DFT results

r²SCAN predicts that the strontium magnesium zinc germanide SrMgZn2Ge2 (space group C2/m) has a mean density of states in a window of roughly ±0.4 eV centred on E_F of 0.131 states/eV per atom. MVS predicts that PtMn intermetallic (space group P4/mmm) (-1.6% uniaxial strain along [001]) (remark: doubtful: the run may have ended in a false, metastable or unconverged electronic or spin state) has a mean density of states in a window of roughly ±0.4 eV centred on E_F of 0.317 states/eV per atom and a highest spin moment of any atom of 4.118 μB. Experimentally, unstrained PtMn (P4/mmm) has an ordered moment of 4.3 μB (for Mn, atomically ordered). GGA-PBEsol predicts that CrMo3Ru2 intermetallic (space group R-3m) has a mean density of states in a window of roughly ±0.4 eV centred on E_F of 0.767 states/eV per atom, a VRH shear modulus G of 113.2 GPa, a Hill-averaged Young's modulus of 297.5 GPa, a maximum phonon frequency at Γ (simulation cell) of 398.1 cm⁻¹, a ΔH_mix relative to Cr2Ru (Fd-3m) and Mo2Ru (Fd-3m) of 17.75 meV per atom and a VRH Poisson's ratio of 0.315. optPBE-vdW gives Ti2Cd intermetallic (space group Fmmm) a mean density of states in a window of roughly ±0.4 eV centred on E_F of 0.836 states/eV per atom.